First-principles data

Calculations on beta-cristobalite SiO2 [I-42d] (uniaxially strained by -1% along [110]) with optB88-vdW yield an energy relative to the unstrained cell of 0.175 meV/atom and a uniaxial stress, positive in tension of -0.401 GPa.
With PET-OMAD-S+D3(BJ) (machine-learned potential), we obtain for InGa2AlP4 [P-42m] ((001) biaxial strain, ε = +0.5%) an energy relative to the unstrained cell of 0.341 meV/atom and a mean in-plane stress, positive in tension of 0.519 GPa.
Calculations on Y2Sc2Se3S [Pm] (-3% biaxial strain in the (001) plane) with PET-OMat-S (machine-learned potential) yield an energy relative to the unstrained cell of 15.26 meV/atom and a mean in-plane stress, positive in tension of -3.756 GPa.
With PET-MAD-S 1.6 (machine-learned potential), we obtain for CaGeO3 perovskite [Pnma] ((100) biaxial strain, ε = -0.75%) an energy relative to the unstrained cell of 1.537 meV/atom and a mean in-plane stress, positive in tension of -3.172 GPa.
Calculations on W2MoS6 [Cm] ((001) biaxial strain, ε = +1.2%) with rVV10 yield an energy relative to the unstrained cell of 2.256 meV/atom and a mean in-plane stress, positive in tension of 1.572 GPa.
Calculations on MoPt2-type VPt2 [Immm] (-2.25% biaxial (010) strain at constant perpendicular cell length) with PET-OMAD-S (machine-learned potential) yield an energy relative to the unstrained cell of 27.33 meV/atom and a mean in-plane stress, positive in tension of -14.61 GPa.
With r2SCAN, we obtain for KNa2P [Pmmn] ((001) biaxial strain, ε = +0.75%) an energy relative to the unstrained cell of 0.329 meV/atom and a mean in-plane stress, positive in tension of 0.248 GPa.
Calculations on InGa4P5 [R3m] (+2% [0001] uniaxial strain, lateral dimensions fixed) with r2SCAN yield an energy relative to the unstrained cell of 4.522 meV/atom and a uniaxial stress, positive in tension of 3.348 GPa.
Calculations on GaSb-I (+2.4% biaxial (111) strain at constant perpendicular cell length) with LAK yield an energy relative to the unstrained cell of 12.75 meV/atom and a mean in-plane stress, positive in tension of 2.556 GPa.
Calculations on o-HfO2 [Pca21] ([100], [010] shear strain component = +3.6%) with LDA yield an energy relative to the unstrained cell of 6.371 meV/atom and a shear stress of 5.247 GPa.
With PBEsol, we obtain for BaSi2 [P4332] (uniaxially strained by +0.5% along [001]) an energy relative to the unstrained cell of 0.121 meV/atom and a uniaxial stress, positive in tension of 0.311 GPa.
With r2SCAN, we obtain for K2MgH3F [Immm] ((001) biaxial strain, ε = -1%) an energy relative to the unstrained cell of 0.738 meV/atom and a mean in-plane stress, positive in tension of -0.779 GPa.
Calculations on Ti4PAsBiSb [P2/m] ((001) biaxial strain, ε = +3%) with MACE-MPA-0 (machine-learned potential) yield an energy relative to the unstrained cell of 12.61 meV/atom and a mean in-plane stress, positive in tension of 3.436 GPa.
With PBEsol, we obtain for Rb2Li2ThO4 [C2/m] (+2.25% biaxial (010) strain at constant perpendicular cell length) an energy relative to the unstrained cell of 6.128 meV/atom and a mean in-plane stress, positive in tension of 2.585 GPa.
With rev-vdW-DF2, we obtain for ZnGa2STe2Se [P1] ((100) biaxial strain, ε = -1.6%) an energy relative to the unstrained cell of 3.500 meV/atom and a mean in-plane stress, positive in tension of -1.202 GPa.
With r2SCAN, we obtain for Ba2Sr2P2O [I4/mmm] ((001) biaxial strain, ε = +2%) an energy relative to the unstrained cell of 7.997 meV/atom and a mean in-plane stress, positive in tension of 2.157 GPa.
Calculations on hexagonal GaN (uniaxially strained by +1.2% along [1-100]) with PBEsol+D3 yield an energy relative to the unstrained cell of 1.376 meV/atom and a uniaxial stress, positive in tension of 3.310 GPa.
With r2SCAN, we obtain for Ca3Al2As4 [C2/c] ((010) biaxial strain, ε = -2.4%) an energy relative to the unstrained cell of 10.90 meV/atom and a mean in-plane stress, positive in tension of -3.173 GPa.
Calculations on Ge2Si [Imm2] (-1.5% uniaxial strain along [001]) with Tersoff (force field) yield an energy relative to the unstrained cell of 1.691 meV/atom and a uniaxial stress, positive in tension of -1.652 GPa.
Calculations on Cd4SSe2Te [R3m] (+1% biaxial strain in the (10-10) plane) with MACE-MPA-0 (machine-learned potential) yield an energy relative to the unstrained cell of 1.125 meV/atom and a mean in-plane stress, positive in tension of 0.585 GPa.
With PBEsol, we obtain for palmierite-type Ba3Nb2O8 (-2.4% biaxial (0001) strain at constant perpendicular cell length) an energy relative to the unstrained cell of 9.050 meV/atom and a mean in-plane stress, positive in tension of -3.767 GPa.
Calculations on ScAlN2 [R3m] ((11-20) biaxial strain, ε = -2%) with CHGNet 0.3.0 (machine-learned potential) yield an energy relative to the unstrained cell of 6.886 meV/atom and a mean in-plane stress, positive in tension of -4.274 GPa.
Calculations on Li3N [Pm-3m] (uniaxially strained by +1.5% along [001]) with r2SCAN yield an energy relative to the unstrained cell of 0.536 meV/atom and a uniaxial stress, positive in tension of 1.655 GPa.
Calculations on zinc blende CdSe [F-43m] ((111) biaxial strain, ε = +3%) with LDA yield an energy relative to the unstrained cell of 13.51 meV/atom and a mean in-plane stress, positive in tension of 2.716 GPa.